Simulation summary

With PBEsol, we obtain for CdGa2S4 [Fd-3m] (-2.4% uniaxial strain along [001]) a strain energy per atom of 1.317 meV per atom and an axial stress under uniaxial loading (tensile positive) of -0.823 GPa.

Calculations on ScTaO4 [Cmmm, #65] (-3.6% biaxial strain in (001), no Poisson relaxation) with MACE-MPA-0 (machine-learned potential) yield a strain energy per atom of 45.18 meV per atom and an average in-plane stress (σxx + σyy)/2 (tensile > 0) of -18.00 GPa.

Calculations on rutile TiO2 ((001)-plane biaxial strain: -3%) with Buckingham (force field) yield a strain energy per atom of 27.65 meV per atom and an average in-plane stress (σxx + σyy)/2 (tensile > 0) of -15.24 GPa.

Calculations on Ta2GaC MAX phase [P6_3/mmc, #194] (-1% uniaxial strain parallel to [0001]) with PET-MAD-S 1.6 (machine-learned potential) yield a strain energy per atom of 0.902 meV per atom and an axial stress under uniaxial loading (tensile positive) of -2.047 GPa.